Calculated properties

Within HSE, ordered Ge0.75Sn0.25 (P3m1) is found to have an electronic density of states near the Fermi level (within about 0.2 eV) of 0.122 states/eV per atom.

CdBe4S2Se3 (Imm2) (+3% uniaxial strain along [010], other dimensions held) was studied in GGA-PBEsol (remark: without LO-TO splitting), where its highest-frequency Γ mode without LO–TO splitting equals 578 cm-1.

Within PET-OMat-S+D3(BJ) (machine-learned potential), ZnBiI (Cmcm) is found to have a mean atomic volume of 36 Å³/atom.

Within r2SCAN+SOC, MgLaCu2 (Fm-3m) (+3.6% biaxial strain in the (111) plane) is found to have a calculated energy band gap of 0.0 eV.

Within GGA-PBEsol, brannerite-type copper metavanadate (C2/m) (remark: doubtful: the cells may differ in a second way, such as a distortion that only some of them made, so their differences needn't come from the stated change; without LO-TO splitting) is found to have a highest-frequency Γ mode without LO–TO splitting of 902 cm-1.

Within r2SCANh, MgPb3Sn2Se6 (P3m1) (remark: doubtful) is found to have a calculated energy band gap of 0.5 eV.

Measurements on SnS (Pnma) at ambient pressure find a band gap of 1.1 eV. Within TASK, tin monosulfide (Cmc21) (at 2 GPa) is found to have a calculated energy band gap of 1.1 eV.

IrRuCu2Al4 (P3m1) was studied in HSE, where its electronic density of states near the Fermi level (within about 0.2 eV) equals 0.373 states/eV per atom.

Within r²SCAN, barium disulfide (Immm) is found to have a softest optical mode frequency at q = 0 (negative if unstable) of 97.10 cm-1.

Within r²SCAN, L12 CrNi3 (Pm-3m) (+2% uniaxial strain along [001], other dimensions held) is found to have a magnetic moment per atom of 0.5 μB per atom.

Within r²SCAN, V3Mo5 (P4/mmm) is found to have a lattice constant a of 3.085 angstrom, a c-axis length of 12.32 angstrom, a ρ_calc of 8.963 g cm⁻³ and a nearest-neighbor distance averaged over all atoms of 2.665 angstrom.

In3Se2S2 (C2/m) was studied in SG4, where its formation enthalpy equals -0.5 eV per atom.

Au3Ag2 (C2/m) (+2.4% biaxial strain in the (001) plane, other dimensions held) was studied in DFT-LDA, where its electronic density of states near the Fermi level (within about 0.2 eV) equals 0.265 states/eV per atom.

Within rVV10, Hf2SnS4Se2 (P-3m1) (+3.6% shear strain between [0001] and [1-100]) is found to have a softest optical mode frequency at q = 0 (negative if unstable) of 12.79 cm-1.

Within Stillinger-Weber (force field), Zn3Se2Te (Imm2) is found to have a bulk modulus B_0 of 75 GPa.

Within GGA-PBEsol, MnO (P63mc) (remark: not the ground state) is found to have a softest optical mode frequency at q = 0 (negative if unstable) of 56.32 cm-1.

In3Ga2P2Bi3 (C2) was studied in GGA-PBEsol (remark: without LO-TO splitting), where its highest-frequency Γ mode without LO–TO splitting equals 323 cm-1.

Within DFT-LDA, Ga2PSb (R3m) is found to have a mean atomic volume of 24 Å³/atom.

Rh4AlGaSi4 (C2/m) was studied in r²SCAN, where its average nearest-neighbor distance around Al (CN = 6) equals 2.517 angstrom and its average nearest-neighbor distance around Ga (CN = 6) equals 2.526 angstrom.

Within r²SCAN, InPd (P63/mmc) (on the lattice of InCu) is found to have a softest optical mode frequency at q = 0 (negative if unstable) of 97.30 cm-1.

Within r²SCAN, BaGa (R-3m) (-3% uniaxial strain along [11-20]) (remark: without LO-TO splitting) is found to have a highest-frequency Γ mode without LO–TO splitting of 225 cm-1.

FeAu7 (Fm-3m) was studied in r2SCAN+rVV10 (remark: not the ground state), where its mean atomic volume equals 17 Å³/atom.

Within r²SCAN, Ti4AlC2S (P-6m2) is found to have a phonon-limited basal-plane resistivity at 300 K of 14.18 uOhm cm, a c-axis electron-phonon resistivity at 300 K of 32.44 uOhm cm, a λ of 0.132 and an electronic mean free path ℓ at 300 K of 16.15 nm.

Within HSE, Y2VBiO8 (I-4m2) is found to have a calculated energy band gap of 3.3 eV.

TaVMoRu (P4mm) (+0.5% biaxial strain in the (100) plane) was studied in HSE (remark: without LO-TO splitting), where its highest-frequency Γ mode without LO–TO splitting equals 331 cm-1.

AcHgO6I (P312) was studied in MS1, where its formation enthalpy equals -1.3 eV per atom.

CsCa4P2As (P4/mmm) was studied in r²SCAN, where its formation enthalpy equals -1.1 eV per atom.

Within r²SCAN, ilmenite CdSnO3 (R-3) (-2.4% biaxial strain in the (10-10) plane) is found to have a softest optical mode frequency at q = 0 (negative if unstable) of 112.8 cm-1, an orientationally averaged electronic relative permittivity ε_r,∞ of 4.309 and a zero-frequency electronic refractive index (directional average) of 2.076.

Within DFT-LDA, Cs4SiGeS6 (Cm) is found to have a calculated energy band gap of 2.3 eV.

Within PET-MAD-S 1.6 (machine-learned potential), MgPdTe (F-43m) is found to have a formation enthalpy of -0.7 eV per atom.

Within MACE-MPA-0 (machine-learned potential), L10 CoPt (remark: without LO-TO splitting) is found to have a highest-frequency Γ mode without LO–TO splitting of 190 cm-1.

CdGe3C2 (P3m1) (at 5 GPa) was studied in GGA-PBEsol, where its mean atomic volume equals 16 Å³/atom.